First-principles data

Rb3SeF in Pm-3m | DFT-HSE06 | crystal density 3.715 g/cm³ | mean nearest-neighbour distance 2.929 angstrom | a-axis lattice constant 5.410 angstrom | average distance from the Rb site to its 2 nearest neighbors 2.705 angstrom
GaInAsSb in Pmm2 | DFT-PBEsol | mean atomic volume 28 Å³/atom
Mg4MnSe2Te3 in Imm2, on the lattice of Cd4MnSe2Te3 | HISS | calculated band gap 2.7 eV
zinc-blende Si0.5Ge0.5 in F-43m, +1.5% shear strain between [001] and [110] | DFT-r2SCAN | mean nearest-neighbour distance 2.392 angstrom | smallest first-neighbour distance of silicon 2.392 angstrom | distance from silicon to the furthest atom in its first coordination sphere 2.409 angstrom
Ca9Te2Se in C2/m | MACE-MPA-0 (machine-learned potential) | bulk modulus K 21 GPa
GeAs2Te4 in R-3m, -2.4% uniaxial strain along [1-100] | r2SCAN+rVV10 | lattice constant c 40.70 angstrom | crystal density 6.326 g/cm³ | mean nearest-neighbour distance 2.848 angstrom | smallest first-neighbour distance of tellurium 2.799 angstrom | distance from tellurium to the furthest atom in its first coordination sphere 2.991 angstrom | mean transverse strain ε_trans 0.791 %; vs lab value: unstrained GeAs2Te4 (trigonal, R-3m): a = 4.083, c = 40.38 Å, density = 6.26 g/cm³ (X-ray density)
La2S2BrI in Pmm2 | r2SCAN+D4 (remark: without LO-TO splitting) | highest-frequency Γ mode without LO–TO splitting 265 1/cm
magnesium tungstate in Cmcm | optPBE-vdW | mh* (harmonic average over directions) 1.525 m0 | isotropic shear modulus μ (Hill approximation) 41.65 GPa | modulus of elasticity (Hill average) 101.9 GPa | Poisson's ratio (Hill) 0.224 | vL (polycrystal) 4.601 km s⁻¹
Hf2Zr2CN in Cmmm | DFT-r2SCAN | bulk resistivity at room temperature 27 μΩ cm
Li2HgBr4 (lithium mercury bromide) in I-42m, at 0.5 GPa | DFT-PBEsol | calculated direct gap Eg,dir 2.313 eV
Sr4CdHgAs4 (strontium cadmium mercury arsenide) in Cm, -1% biaxial strain in the (001) plane | PET-OMat-S (machine-learned potential) | elastic strain energy 1.388 meV per atom | mean in-plane stress σ∥ (positive = tensile) -0.765 GPa
Ca-Rh-Ni-Zn compound Ca2RhNiZn in Imm2, at 3 GPa | HISS | electronic DOS in a window of about ±0.2 eV centered on the Fermi energy 0.292 states/eV per atom
K3Ag3AsP in R3m | DFT-PBEsol | mh* (harmonic average over directions) 0.507 m0 | isotropic shear modulus μ (Hill approximation) 12.14 GPa | modulus of elasticity (Hill average) 31.79 GPa | maximum zone-centre vibrational frequency of the computational cell 315.9 1/cm | K3Ag3P2–K3Ag3As2 mixing energy (R-3m endmembers as reference) 0.954 meV per atom | Poisson's ratio (Hill) 0.309
LaCN2F in P21/m | DFT-r2SCAN | mean atomic volume 13 Å³/atom
HfTiSe2Te2 in P-3m1, +1% uniaxial strain along [11-20] | r2SCAN+D3(BJ) | mean atomic volume 26 Å³/atom
NaLi2SbBr6 in R-3 | DFT-r2SCAN | lowest ω_opt(Γ) (< 0 if imaginary) 51.46 1/cm | average high-frequency dielectric constant 3.663 | zero-frequency electronic refractive index (directional average) 1.914 | birefringence Δn (ne − no) -0.190
ordered YSb0.2As0.8 in Immm, on the lattice of Sc5SbAs4 | DFT-PBEsol (remark: without LO-TO splitting) | highest-frequency Γ mode without LO–TO splitting 296 1/cm
Co-Cu-Pd compound CoCuPd8 in Cmmm | EAM (force field) | lowest ω_opt(Γ) (< 0 if imaginary) 83.60 1/cm
Na3TaSSe3 in R3m, on the lattice of Ag3TaSSe3 | DFT-PBEsol (remark: without LO-TO splitting) | highest-frequency Γ mode without LO–TO splitting 424 1/cm
Ca-Cd compound Ca4Cd in P-1 | HISS | electronic DOS in a window of about ±0.4 eV centered on the Fermi energy 0.676 states/eV per atom
ZnAlAsSe in R3m, -1.5% biaxial strain in the (0001) plane, other dimensions held | B3LYP | calculated band gap 2.9 eV
LuBS3 in C2/m, on the lattice of LaBS3 | B3LYP+SOC | calculated direct gap Eg,dir 3.496 eV
Ga2AlAs3 (gallium aluminum arsenide) in P31m | HISS | calculated direct gap Eg,dir 1.849 eV
RbKLiP in P63mc | PET-OMat-S (machine-learned potential) | lowest ω_opt(Γ) (< 0 if imaginary) 27.79 1/cm
Ti-Ta-Ni compound Ti2TaNi in P4/mmm | DFT-HSE06 | formation enthalpy -0.2 eV per atom
wurtzite beryllium oxide, +2% biaxial strain in the (10-10) plane, other dimensions held | DFT (LDA) | lowest ω_opt(Γ) (< 0 if imaginary) 324.6 1/cm | average high-frequency dielectric constant 3.112 | zero-frequency electronic refractive index (directional average) 1.764; vs lab value: unstrained BeO (P63mc): electronic permittivity = 2.93 (infrared Lorentz oscillator parameter); unstrained BeO (hexagonal, P63mc): refractive index = 1.719 (293 K)
BaPdAlGa in R3m | DFT-PBEsol | calculated band gap 0.0 eV
V-Au compound VAu5 in P2/m, +1.5% biaxial strain in the (001) plane, other dimensions held | DFT-HSE06 | calculated band gap 0.0 eV
Sc-Zr-Cu-Ga compound ScZrCu4Ga2 in P-6m2 | DFT-PBEsol | electronic DOS in a window of about ±0.2 eV centered on the Fermi energy 0.436 states/eV per atom | isotropic shear modulus μ (Hill approximation) 62.30 GPa | modulus of elasticity (Hill average) 160.9 GPa | C11 225.2 GPa | C12 98.77 GPa | C13 70.88 GPa
VMoN2 (vanadium molybdenum nitride) in P312 | DFT-PBEsol | formation enthalpy -0.9 eV per atom
KRb3Zn2Se4 (potassium rubidium zinc selenide) in Cm | r2SCAN+D3(BJ) | average electron effective mass 0.25 m0
Mg-Ti-Au-Zn compound MgTiAuZn in F-43m, on the lattice of MgZrAuZn | PBEsol+SOC | electronic DOS in a window of about ±0.2 eV centered on the Fermi energy 0.565 states/eV per atom | mean Fermi velocity ⟨vF⟩ 3.712 10⁵ m/s